Cl atom loss from gaseous GaCl2(NH2) to form GaCl(NH2) | PBE0-D3(BJ)//ωB97X-D3(BJ) (remark: not checked against measurements) | bond dissociation energy at 0 K: 4.29 eV
gas-phase dissociation MeCpH → C6H7 (SMILES [CH2]C1=CC=CC1) + H, parent molecule: 1-methylcyclopentadiene | CCSD(T)//ωB97X-D3(BJ) (remark: not checked against measurements) | bond dissociation energy at 0 K: 3.51 eV
TeBr(NH2)(g) dissociating to TeBr(g) and NH2(g) | r²SCAN-D4//ωB97X-D3(BJ) (remark: not checked against measurements) | bond dissociation energy at 0 K: 2.17 eV
gas-phase dissociation Si(iBu)F2 → SiF2 + iBu | B2GP-PLYP-D3(BJ)//ωB97X-D3(BJ) (remark: not checked against measurements) | bond dissociation energy at 0 K: 1.67 eV
the gas-phase dissociation Mo(C6H6)(CO)2 → Mo(CO)2 + C6H6 | ωB97M-V//ωB97X-D3(BJ) (remark: not checked against measurements; a ground state's spin is unsure) | bond dissociation energy at 0 K: 2.96 eV
gas-phase dissociation InMe(OAc) → InMe + OAc | B2GP-PLYP-D3(BJ)//ωB97X-D3(BJ) (remark: not checked against measurements) | bond dissociation energy at 0 K: 2.85 eV
the gas-phase dissociation GaH2(PH3) → GaH(PH3) + H | PBE0-D3(BJ)//ωB97X-D3(BJ) (remark: not checked against measurements) | bond dissociation energy at 0 K: 1.92 eV
gas-phase dissociation InMe(nBu) → In(nBu) + CH3 | B2GP-PLYP-D3(BJ)//ωB97X-D3(BJ) (remark: not checked against measurements) | bond dissociation energy at 0 K: 1.04 eV